Calculated properties

formula; symmetry; theory; result
monoclinic CuCm4O7; C2/m; HSE; calculated bandgap 3.21 eV
tetragonal Sr2NiCoO6; I4/mmm; r²SCAN+U; ΔHf -1.80 eV atom⁻¹